Compound & System & Functional & N-N distance in the transition state (breaking bond) [Å] & Magnitude of the transition state's imaginary frequency (rigid slab) [cm-1] & Net Bader charge on the adsorbate in the transition state [e] & Zero-point correction to the forward barrier [eV] \\
\hline
the reaction N2H4* → 2 NH2* on Ru(0001) precovered with 1.9 chd per nm² & 1.59 nm² cell, chd: 1,3-cyclohexadiene & rev-vdW-DF2 & 1.82 & 443 & -0.11 & -0.09 \\